Computed values

Crystal	Functional	Remark	Result
RbErS2 (0001)/La2Zr2O7 (110) junction	r2SCAN+rVV10	-	work of separation per unit area 0.70 J m-2; d_min (film–substrate) 2.74 Å; interface dipole -2.42 eV
Co2MnSi (110)/SiC2N4 (110) junction	r2SCAN+rVV10	this method failed a lab check: work of separation	work of separation per unit area 0.42 J m-2
CuSe2 (101)/ZrTe3 (001) junction	r2SCAN+rVV10	-	work of separation per unit area 0.32 J m-2; d_min (film–substrate) 3.48 Å; contact potential difference V_CPD 0.25 eV
TmAu (100)/Ir2P (100) junction	r2SCAN+rVV10	-	work of separation per unit area 4.79 J m-2; d_min (film–substrate) 2.61 Å; contact potential difference V_CPD -1.47 eV
AlInP2 (100) [zincblende (110)]/CuAlSe2 (110) junction	r2SCAN+rVV10	-	work of separation per unit interface area 1.68 J m-2; closest approach of atoms across the junction 2.21 Å; interface dipole 0.05 eV
Au (111)–MoO2 (100) interface	r2SCAN+rVV10	-	interface separation energy 0.98 J m-2; adhesion energy Wad (capped at twice the metal's surface energy) 0.98 J m-2; Young contact angle θY 102 deg; interfacial distance 2.23 Å
Pb (111)–La2O3 (0001) interface	r2SCAN+rVV10	this method failed a lab check: a work of adhesion's change between two substrates	interface separation energy 0.45 J m-2; adhesion energy Wad (capped at twice the metal's surface energy) 0.45 J m-2; Young contact angle θY 92 deg
WSi2 (001)/ZrN (100) junction	r2SCAN+rVV10	-	work of separation per unit area 3.15 J m-2; d_min (film–substrate) 1.83 Å; contact potential difference V_CPD 2.38 eV
ThNi2 (10-11)/TaAs2 (100) junction	r2SCAN+rVV10	-	work of separation per unit area 2.89 J m-2; d_min (film–substrate) 2.27 Å; contact potential difference V_CPD -1.70 eV
Ag (100)/SrRuO3 (010) junction	r2SCAN+rVV10	-	work of separation per unit area 1.72 J m-2; d_min (film–substrate) 2.28 Å; contact potential difference V_CPD -0.43 eV
ErSb (100)/PtSn (10-11) junction	r2SCAN+rVV10	-	work of separation per unit area 2.07 J m-2; d_min (film–substrate) 2.68 Å; contact potential difference V_CPD -0.77 eV
trigonal Si3N4 (10-10)/GdScO3 (100) junction	r2SCAN+rVV10	-	work of separation per unit area 3.58 J m-2; d_min (film–substrate) 1.64 Å; interface dipole 3.24 eV